DFT results

According to vdW-DF2, a neutral vacant tellurium site (Va_{Te}) (next to 3 Mo) in Mo3 S4 Te4 W1 (Pmm2, orthorhombic) (24-atom supercell, referenced to the pure elements) (remark: doubtful: it includes the strain energy of another functional's geometry) has a formation energy of 1.3 eV. According to DFT (r2SCAN), a neutral O vacancy (next to 2 Cu and 1 Hf) in CuInHfO4 (Pmc21) (28-atom cell, from the pure elements) has a formation energy of 3.7 eV. According to hybrid DFT (HSE06), a neutral vacant silicon site (Va_{Si}) (site 7 of 7) in C3 Ge4 Si7 (Cm, monoclinic) (42-atom supercell, referenced to the pure elements) (remark: doubtful: it includes the strain energy of another functional's geometry) has a formation energy of 2.0 eV. According to hybrid DFT (HSE06), a neutral germanium-on-copper antisite (Ge_{Cu}) (site 1 of 3) in Cu5 Ge1 (Cmmm, orthorhombic) (supercell size: 36 atoms, chemical potential limit: Ge-rich) (remark: doubtful: it includes the strain energy of another functional's geometry) has a formation energy of 0.7 eV. At the DFT (PBEsol) level, a neutral vacant tantalum site (Va_{Ta}) (site 1 of 3) in Cu1 Ru6 Ta5 (Immm, orthorhombic) (24-atom supercell, referenced to the pure elements) shows a formation energy of 2.3 eV. At the TM level, a neutral Ge vacancy (4-fold site) in Sr2Au4Ge3As (P-4m2) (30-atom cell, from the pure elements) (remark: doubtful: it includes the strain energy of another functional's geometry) shows a formation energy of 0.6 eV. According to hybrid DFT (HSE06), a neutral vacant tin site (Va_{Sn}) in ordered RuGe0.5Sn0.5 (P4/mmm, tetragonal) (32-atom supercell, referenced to the pure elements) (remark: doubtful: it includes the strain energy of another functional's geometry) has a formation energy of 0.9 eV. According to hybrid DFT (HSE06), a neutral vacant niobium site (Va_{Nb}) (site 1 of 2) in Mo1 Nb2 Si8 W1 (Cmm2, orthorhombic) (36-atom supercell, referenced to the pure elements) (remark: doubtful: it includes the strain energy of another functional's geometry) has a formation energy of 4.7 eV. According to DFT (PBEsol), a neutral vacant arsenic site (Va_{As}) in As1 Ga1 Pt5 (P4/mmm, tetragonal) (28-atom supercell, referenced to the pure elements) has a formation energy of 3.0 eV. According to r2SCAN+rVV10, a neutral vacant nickel site (Va_{Ni}) (site 2 of 4) in Co1 Ni9 Pd2 (P4/mmm, tetragonal) (48-atom supercell, referenced to the pure elements) (remark: doubtful: it includes the strain energy of another functional's geometry) has a formation energy of 1.4 eV. According to DFT (PBEsol), a neutral Sc vacancy (4-fold site) in Sc2InN (Cmcm) (32-atom cell, from the pure elements) has a formation energy of 3.5 eV. According to r2SCAN+rVV10, a neutral zinc-on-sulfur antisite (Zn_{S}) in Be2 S1 Se4 Zn3 (I-4m2, tetragonal) (50-atom supercell, referenced to the pure elements) has a formation energy of 5.5 eV. At the r2SCAN+D3(BJ)-ATM level, a neutral vacant tin site (Va_{Sn}) (site 2 of 2) in a sheet of Hf1 Nb1 S8 Sn2 (36-atom supercell, referenced to the pure elements) shows a formation energy of 3.6 eV. At the DFT (r2SCAN) level, a neutral vacant selenium site (Va_{Se}) (3-fold site) in Chevrel-phase Mo6BiSe8 (30-atom supercell, referenced to the pure elements) shows a formation energy of 2.8 eV. At the MACE-MPA-0 (machine-learned potential) level, a neutral nickel-on-rhodium antisite (Ni_{Rh}) (site 1 of 2) in Al4 Ni1 Rh2 Ru1 (Amm2, orthorhombic) (32-atom supercell, referenced to the pure elements) shows a formation energy of 1.0 eV. At the r2SCAN-L level, a neutral Ge vacancy (site 5 of 5) in Ge5Se2Te3 (Cm) (30-atom cell, from the pure elements) (remark: doubtful: it includes the strain energy of another functional's geometry) shows a formation energy of 0.4 eV.